Computed values

We ran rev-vdW-DF2 on the band of the antisymmetric C-H stretch of CH3 bonded to N (the lower in wavenumber of 2 such; 2 modes per cell) at the reacting site before the step O-Hf(C5H5)(NMe2)(OH)* + H2O → O-Hf(C5H5)(OH)2* + HNMe2 (earlier: HfCp(NMe2)3 binds at O-H and loses NMe2 as HNMe2, then H2O replaces the grafted group's NMe2 with OH, releasing HNMe2) on hydroxylated α-cristobalite SiO₂(101) (single silanols, 4.9 OH/nm²) (cell covering 1.6 square nanometres) (remark: not checked against measurements) and found that its infrared intensity (per cell, field normal to the surface) is 23 km/mol. When an O atom (neighbours In at 2.11 Å (which has 5 O), In at 2.20 Å (5 O), In at 2.21 Å (5 O), In at 2.30 Å (4 O); 2.7 Å from the defect) at an O vacancy (charge 0; the missing O was bonded to 4 In; nearest metals In at 1.5 Å, In at 1.9 Å, In at 2.4 Å, In at 2.6 Å and In at 3.7 Å) in amorphous In-Ga-Zn oxide (In:Ga:Zn = 10:1:1) is calculated with HSE06 on r2SCAN geometries (remark: such values missed their lab check; a learned potential made the glass; includes a lasting rearrangement of the glass), the quadrupole coupling C_Q of ¹⁷O is 3.49 MHz and the field-gradient asymmetry η is 0.56. We ran r2SCAN on interstitial H near the interface of SiO2 on relaxed Si0.75Ge0.25(001) (5.8 Å from interface 2 in a-SiO₂, bonded to 1 O for q = +1 and to 1 Si for q = -1) (remark: one site in one model; its depth differs with its charge; the same calculation in HSE06 missed its lab check) and found that its transition level above valence band of Si0.75Ge0.25 (+1/-1) is 0.19 eV. We ran HSE06-D3(BJ) on r2SCAN+rVV10 geometries on a CdCl₂-on-SnSe₂ parallel bilayer in the intermediate stacking midway between AbC AbC and AbC BcA (anion positions in capital letters, lowest plane first, strained to remove the lattice mismatch) (remark: not checked against measurements) and found that its electrostatic potential step (vacuum above minus below) is 55.8 mV.